The point defect H_i in BaCu5P3 [Cmcm, orthorhombic] was studied in r2SCAN, where its net cell magnetic moment change ΔM for one added H atom equals 0.00 μB.

Within r2SCAN, the point defect H_i in ZrOsP [P-62m, hexagonal] is found to have a net cell magnetic moment change ΔM for one added H atom of 0.00 μB.

Within r2SCAN, interstitial H in WMo3 [Fm-3m] is found to have a net cell magnetic moment change ΔM for one added H atom of 0.00 μB.

The point defect H_i in Co4Pt [I4/m, tetragonal] was studied in r2SCAN, where its net cell magnetic moment change ΔM for one added H atom equals -0.47 μB.

Within r2SCAN, interstitial H in SrPtIn4 [Cmcm] is found to have a net cell magnetic moment change ΔM for one added H atom of 0.00 μB.

The point defect H_i in HfZr5N5 [C2/m, monoclinic] was studied in r2SCAN, where its net cell magnetic moment change ΔM for one added H atom equals 0.00 μB.

Interstitial H in TiCu2P [I41/amd] was studied in r2SCAN, where its net cell magnetic moment change ΔM for one added H atom equals 0.00 μB.

Within r2SCAN, interstitial H in BaPd5As3 [Cmcm] is found to have a net cell magnetic moment change ΔM for one added H atom of 0.00 μB.

Within r2SCAN, the point defect H_i in Ho2CoGa8 [P4/mmm, tetragonal] (remark: 4f moments left out) is found to have a net cell magnetic moment change ΔM for one added H atom of 0.00 μB.

Within r2SCAN, the point defect H_i in Sc2FeAl8 [P4/mmm, tetragonal] is found to have a net cell magnetic moment change ΔM for one added H atom of 0.28 μB.

Within r2SCAN, the point defect H_i in HfVP [Pnma, orthorhombic] is found to have a net cell magnetic moment change ΔM for one added H atom of 0.00 μB.

The point defect H_i in Sc2CoGa8 [P4/mmm, tetragonal] was studied in r2SCAN, where its net cell magnetic moment change ΔM for one added H atom equals 0.00 μB.